At the r2SCAN level, Tc₃Ni (#194) shows a V/N of 13.2 A^3/atom.